{"formula": "Ga2AlGe3As3O18", "sg": "P312", "xc": "r²SCAN+rVV10", "formation energy per atom [eV per atom]": -1.8}
{"formula": "Li8Cd2As2Se3", "sg": "R-3m", "xc": "a fit to the RPA's screening (on r²SCAN's bands)", "inverse screening radius [Å⁻¹]": 1.14}
{"formula": "Ni8CdZn2Si13", "sg": "F-43m", "xc": "r2SCAN meta-GGA", "net magnetization [μB/atom]": 0.0}
{"formula": "BaSc2TeSe3", "sg": "Cmcm", "case": "(130) surface", "xc": "r2SCAN meta-GGA", "ionization energy [eV]": 4.8}
{"formula": "cadmium hafnate (CdHfO3)", "sg": "R-3", "case": "start: HSE06", "xc": "G0W0 from HSE06 with spin-orbit coupling", "calculated VBM–CBM gap [eV]": 5.4}
{"formula": "thulium aluminum garnet (Tm3Al5O12)", "sg": "Pm", "xc": "r2SCAN meta-GGA", "remark": "4f levels left out", "calculated VBM–CBM gap [eV]": 5.9}
{"formula": "HgPtS2", "sg": "P21/c", "xc": "DD-r²SCANH with spin-orbit coupling", "calculated VBM–CBM gap [eV]": 1.9}
{"formula": "Cs2Sc3O2N2", "sg": "P21/m", "case": "element: Cs", "xc": "r²SCAN, with a core hole", "mean E_B(Cs 3d5/2) with the core hole included [eV]": 726.10}
{"formula": "Lu15AgBi16O48", "sg": "P1", "xc": "HSEsol", "net magnetization [μB/atom]": 0.0}
{"formula": "KSrCaNF2", "sg": "P3m1", "xc": "r2SCAN meta-GGA", "net magnetization [μB/atom]": 0.0}
{"formula": "Nb2CoAl3", "sg": "R-3m", "xc": "r2SCAN meta-GGA", "cell volume per atom [Å³ per atom]": 15}
{"formula": "TaFeCo(112) surface", "sg": "Imma", "xc": "r2SCAN meta-GGA", "surface energy [J/m2]": 2.8}
{"formula": "Ta3Fe2Ru2", "sg": "I4/mmm", "xc": "r2SCAN meta-GGA", "remark": "the magnetic order is undecided", "net magnetization [μB/atom]": 0.5}
{"formula": "TaCu6Ga4Al2", "sg": "Immm", "xc": "r2SCAN meta-GGA", "net magnetization [μB/atom]": 0.0}
{"formula": "ZnS", "sg": "P42/mnm", "case": "P on S's site", "xc": "the study of a defect (r²SCAN+rVV10, against HSE06's band edges, with one trapped carrier's self-interaction removed)", "defect formation energy for a midgap Fermi level, minimized over the allowed atomic chemical potentials [eV]": 0.69}
{"formula": "Ho5Pt3", "sg": "P63/mcm", "xc": "r2SCAN meta-GGA", "cell volume per atom [Å³ per atom]": 23}
{"formula": "LaInS2", "sg": "R-3m", "xc": "HSE06 with spin-orbit coupling where it matters, at 300 K", "hole density-of-states effective mass (HSE06) [mₑ]": 0.39}
{"formula": "Ge2As2Te5", "sg": "P-3m1", "xc": "rev-vdW-DF2", "formation energy per atom [eV per atom]": 0.0}
{"formula": "hafnium carbonate (Hf(CO3)2)", "sg": "P21/c", "xc": "r2SCAN meta-GGA", "E_hull (compound itself excluded from the hull) [meV atom⁻¹]": 10}
{"formula": "Ca2DyTaO6", "sg": "Pc", "xc": "a learned potential, harmonic, on a structure that the potential relaxed and DFT didn't", "lowest Γ-point optical phonon frequency from a machine-learned potential (negative if imaginary) [cm^-1]": 54, "highest Γ-point phonon frequency without LO-TO splitting (machine-learning potential) [cm^-1]": 766, "minimum phonon frequency over cell-doubling q-points with a machine-learned interatomic potential (negative values denote imaginary frequencies) [cm^-1]": 32, "wavenumber of the largest imaginary mode from a machine-learned force field (written as negative, 0 if absent) [cm^-1]": 0, "phonon ω_max (MLIP) [cm^-1]": 775, "MLIP-predicted mean phonon wavenumber [cm^-1]": 330}
{"formula": "tin disulfide (SnS2)", "sg": "R-3m", "case": "(0001) surface plane", "xc": "r²SCAN+rVV10", "surface energy [J/m2]": 0.1}
{"formula": "fluorite-type mercuric fluoride", "xc": "HSE06 hybrid DFT", "calculated minimum direct band gap [eV]": 2.90}
{"formula": "Cs2Ba14Ti2O17", "sg": "P4/nmm", "xc": "r²SCAN+rVV10", "density [g/cm3]": 4.67, "E_hull (compound itself excluded from the hull) [meV atom⁻¹]": 31, "cohesive energy (E_coh) [eV per atom]": 5.37, "D(E_F) [per eV per atom]": 0.16}
{"formula": "MnAl2", "sg": "C2/c", "xc": "r2SCAN meta-GGA", "formation energy per atom [eV per atom]": -0.2}
{"formula": "Li2Sr3CaY2Mg10N12", "sg": "P3m1", "xc": "r2SCAN meta-GGA", "bulk modulus B [GPa]": 112}
{"formula": "Mg2CdTe3", "sg": "Cc", "case": "(13-3) surface", "xc": "r2SCAN meta-GGA", "surface energy [J/m2]": 0.3}
{"formula": "UHf3C4", "sg": "R-3m", "xc": "r2SCAN meta-GGA", "cell volume per atom [Å³ per atom]": 13}
{"formula": "AlB2-type scandium diboride(0001) surface", "xc": "r2SCAN meta-GGA", "surface energy [J/m2]": 3.4}
{"formula": "Mg11CdZn12O24", "sg": "Pm", "xc": "r²SCAN+rVV10", "cell volume per atom [Å³ per atom]": 12}
{"formula": "GdIn3Ga8F36", "sg": "P321", "case": "element: Gd", "xc": "a learned potential, harmonic, on a structure that the potential relaxed and DFT didn't", "lowest Γ-point optical phonon frequency from a machine-learned potential (negative if imaginary) [cm^-1]": 66, "highest Γ-point phonon frequency without LO-TO splitting (machine-learning potential) [cm^-1]": 677, "minimum phonon frequency over cell-doubling q-points with a machine-learned interatomic potential (negative values denote imaginary frequencies) [cm^-1]": 43, "wavenumber of the largest imaginary mode from a machine-learned force field (written as negative, 0 if absent) [cm^-1]": 0, "phonon ω_max (MLIP) [cm^-1]": 678, "MLIP-predicted mean phonon wavenumber [cm^-1]": 304}
{"formula": "Au4In7Bi", "sg": "P-43m", "xc": "r2SCAN meta-GGA", "cell volume per atom [Å³ per atom]": 24}
{"formula": "HfAl4C4", "sg": "P63mc", "case": "temperature: 300, doping: 20", "xc": "scattering in proportion to the density of states in r²SCAN with spin-orbit coupling", "S (n-type, 10²⁰ cm⁻³, 300 K, τ ∝ 1/DOS) [μV K⁻¹]": -189, "Seebeck coefficient at 300 K and a hole concentration of 10²⁰ cm⁻³ (scattering rate proportional to the DOS) [μV K⁻¹]": 186}